First-principles data

With r²SCAN ΔSCF on r²SCAN+rVV10 geometries, we obtain for an O atom (in C5H9O2; bonded to H and C; donating an H bond to O) of reacted acetylacetone (enol) (turned into C5H9O2 (with H from the slab, on Si)) on Si(110) slab with every first-layer Si singly terminated by H (at a coverage of 0.80/nm²) (remark: other products may be lower) an E_B(O 1s) (adsorbate-free surface E_vac = 0, calibrated to one experimental line) of 537.77 eV.
Calculations on polar orthorhombic (Pca21) Hf0.5Zr0.5O2 with Al on 3.12% of the cation sites and F on 1.56% of the anion sites (zero stress, one Zr16Hf15AlO63F special quasirandom structure (SQS)) with r²SCAN+rVV10 yield an average Bader charge per Al atom of 2.61 e, an average Bader charge per Hf atom of 2.73 e, an average Bader charge per Zr atom of 2.69 e, an average Bader charge per O atom of -1.36 e and an average Bader charge per F atom of -0.87 e.
Calculations on N at the Σ11 [1-10] symmetric tilt grain boundary with (113) boundary plane in fcc Ir (at interstitial sites, 8.16 atoms nm⁻² of solute) with LAK + Landauer transport (remark: the same calculation in r2SCAN missed its lab check on pure metals' clean boundaries; may not be converged) yield a ΔRA relative to the clean boundary of 0.258 fΩ m², a resistance-area product of 0.556 fΩ m², a mean electron reflection probability of 52.7 % and an areal Landauer conductance of 0.9472 ×10¹⁵ S/m².
With CCSD(T)//ωB97X-D3(BJ), we obtain for the gas-phase ion-pair formation e⁻ + AlMe → Al⁺ + CH3⁻ + e⁻ (remark: not checked against measurements) a thermochemical threshold E_th(0 K) of 8.95 eV.
With r²SCAN ΔSCF on r²SCAN+rVV10 geometries, we obtain for an O atom (bonded to C and Si of the surface) of reacted atomic O (turned into CH3O (with CH3 from the slab, on Si)) on amorphous SiO2 with a surface Si-CH3 density of 4.1 nm⁻² (at a coverage of 0.69/nm²) (remark: its lab check passed, but had no case like this; one small patch, and a learned potential made the glass; other products may be lower) an E_B(O 1s) (adsorbate-free surface E_vac = 0, calibrated to one experimental line) of 537.27 eV, an O 1s relative binding energy (substrate line set to zero) of -0.07 eV, an O 1s core-level shift excluding final-state screening, relative to the same line of the substrate of -0.29 eV and a ΔBE_final(O 1s) vs. substrate peak of 0.22 eV.
With RPBE, we obtain for Mn_5 cluster on the clean distorted cubic TaN(100) surface (most stable cluster geometry obtained, surface reaction not included) (remark: the same calculation in r2SCAN+rVV10 missed its lab check; a soft, vacancy-free slab, unlike the real crystal) an average energy per atom needed to remove all atoms of the cluster from the surface to vacuum as free atoms of 2.32 eV.
Calculations on CH2NH adsorbed on the N/Ti-terminated TiN(100) surface with rev-vdW-DF2 yield a nearest-neighbour N_ads–Ti_surf distance of 2.16 Å, an intramolecular C–H bond length of the adsorbed species of 1.09 Å, an intramolecular C–N bond length of the adsorbed species of 1.29 Å and an intramolecular N–H bond length of the adsorbed species of 1.03 Å.
With rev-vdW-DF2, we obtain for the reaction CH3CC* → CH2CC* + H* on Mo/N-terminated β-Mo2N(001) (remark: not checked against measurements; the program warned about an electronic state) a reaction energy at infinite separation of the adsorbed species of -0.43 eV.
Calculations on P42/mnm SnO2 with [F_O] = 1.1×10²¹ cm⁻³ (2.08% of O sites) (periodic charge-neutral doping, pristine r2SCAN lattice constants, SOC not included) with LAK on r²SCAN geometries (remark: not checked against measurements) yield a rigid-band Fermi level above the CBM of the pristine host at the same electron density of 1.250 eV and a Fermi-level density of states N(E_F) for the same number of electrons in rigid host bands of 1.8e+21 per eV per cm³.
Calculations on substitutional Se on the O site in InGaZnO4 in No. 10 (cation-ordered structure, O site coordinated by 1 Ga + 3 In, average distance 2.15 Å, total magnetic moment 1 μB for q = +1 and 0 μB for q = 0, metastable configuration for q = +1) with r2SCAN (remark: one charge is never the lowest (negative U); from an extrapolated curve; such values missed their lab check) yield a reorganization energy in charge state +1, from the optimized geometry of charge state 0 of 0.52 eV and a Huang–Rhys factor in charge state +1, starting from the geometry of charge state 0 of 17.
With ωB97M-V//ωB97X-D3(BJ), we obtain for gaseous FeO2 (name: iron dioxide) (remark: the double hybrid and the other functionals disagree; a ground state's spin is unsure; spin-contaminated) an IE_v of 10.72 eV.
Calculations on Nb at the Σ13 (510)[001] symmetric tilt grain boundary in bcc Mo (one solute atom per 0.76 nm²) with PBEsol (remark: only its sign in r2SCAN was checked against measurements) yield a free-surface minus interface segregation energy per solute atom (Rice-Wang, negative = embrittling), with the most stable site on either fracture surface of 0.33 eV.
With r²SCAN + T-matrix and Boltzmann transport, we obtain for substitutional Ru on the Al site in sapphire (Al2O3) (defects of charge -1 at 1 × 10²⁰ cm⁻³, no scattering by free electrons or holes) (remark: this method missed its lab check on dopants that give free carriers; the defect's scattering is probably a little low) a lattice thermal conductivity perpendicular to the c axis at room temperature of 29.4 W/m-K and a phonon thermal conductivity parallel to the c-axis at room temperature of 29.8 W/m-K.
Calculations on hydrogen interstitial (H_i) in amorphous In-Zn oxide with In:Zn = 1:5 (S2 (150-atom structural model)) with r²SCAN + transition-state theory (remark: a learned potential made the glass; the activation energy is too high, to judge by measurements) yield a log10 of the defect diffusion coefficient in cm²/s for charge state +1 at 100 °C of -17.5, a log10 of the defect diffusion coefficient in cm²/s for charge state +1 at 200 °C of -14.1, a log10 of the defect diffusion coefficient in cm²/s for charge state +1 at 300 °C of -11.9 and a log10 of the defect diffusion coefficient in cm²/s for charge state +1 at 400 °C of -10.4.
With HSE06, we obtain for substitutional Au on the Ga site in wurtzite GaN (global-minimum configuration found for each charge state) (remark: not checked against measurements) a (+1/0) charge transition level above the VBM at -1.5% hydrostatic volume change of 0.870 eV, a (+1/0) charge transition level above the VBM at +1.5% hydrostatic volume change of 0.876 eV, a thermodynamic transition level ε(+1/0) relative to the valence band maximum under +2% biaxial strain in the (001) plane of 0.724 eV, a (+1/0) charge transition level above the VBM at -1% strain under uniaxial stress along [100], most favorable defect orientation of 0.801 eV and a (+1/0) charge transition level above the VBM at +1% strain under uniaxial stress along [100], most favorable defect orientation of 0.783 eV.
Calculations on an O atom (bonded to 2 In and 2 Ga at 1.90 to 2.33 Å) in amorphous In-Ga-Zn oxide (In:Ga:Zn = 4:1:1) (defect-free, quenched sample 4) with r²SCAN with semicore states (remark: such values missed their lab check; a learned potential made the glass) yield a nuclear quadrupole coupling constant C_Q of ¹⁷O of -2.35 MHz.
With PBEsol + Boltzmann transport with a constant mean free path, we obtain for LaIr3 in No. 166 (crystal structure from r2SCAN) (remark: the same calculation in r2SCAN missed its lab check) an apparent charge-carrier density from the modulus of the mean Hall constant at 295 K of 3.96 ×10²² cm⁻³ and a Hall mobility at 295 K divided by the mean free path in nm of 0.965 cm2/V·s.
Calculations on interstitial H in amorphous In-Ga oxide (In:Ga = 1:2) (mean over sites, Fermi level at the conduction band minimum, against ½H2) with HSE06 (remark: a learned potential made the glass; not checked against measurements; some of its traps are shallow in r2SCAN, and may ionise in a larger cell) yield a formation energy at charge -1 of 0.63 eV.
Calculations on SiF4 adsorbed on the Si/Ti-terminated Ti5Si3(0001) surface with detailed balance with unit sticking on optB88-vdW//rev-vdW-DF2 (remark: the same calculation in rev-vdW-DF2 missed its lab check on binding energies; the program warned about an electronic state) yield a log10 of the desorption rate constant in s⁻¹ at 200 °C of 1.1, a log10 of the desorption rate constant in s⁻¹ at 300 °C of 3.7 and a log10 of the desorption rate constant in s⁻¹ at 400 °C of 5.5.
With RPBE, we obtain for regular Al-O bond near the a-HfO2/a-Al2O3 interface (0.3 Å into the amorphous Al2O3 from interface 2, total charge 0, reaction: Al-O + H2O → Al-OH + H-O) (remark: one path at one site in one model; not checked against measurements) a forward activation energy of 1.06 eV, an energy of the transition state relative to the final state of 0.10 eV and an E_FS − E_IS of 0.96 eV.
Calculations on gaseous Si(nPr)Cl (name: chloro(propyl)silicon) with B2GP-PLYP-D3(BJ)//ωB97X-D3(BJ) yield an AEA of 0.91 eV.
Calculations on the N_i-S_Al defect pair (S off-center) in Al in No. 225 (supercell: 108 sites, separation: 4.54 Å, shared host neighbors: none, Al neighbors: 4 for N, 3 for S) with r2SCAN yield an off-centre shift of sulfur relative to its lattice site of 0.66 Å.
Calculations on the gas-phase dissociation SiFClBr2⁺ → SiClBr2⁺ + F with ωB97M-V//ωB97X-D3(BJ) (remark: not checked against measurements) yield a dissociation energy at 0 K of 3.43 eV.
Calculations on substitutional C on the Si site adjacent to substitutional O on the N site in beta-Si3N4 in No. 176 (charge -1, on the N site with 3 Si at 1.73 to 1.74 Å, atom: C with 3 N at 1.51 to 1.54 Å and 1 Si at 1.95 Å, part of the defect) with PBEsol ΔSCF on r²SCAN geometries (remark: such values missed their lab check) yield a C 1s core-level binding energy shift relative to substitutional C on the Si site in charge state 0 of -3.82 eV.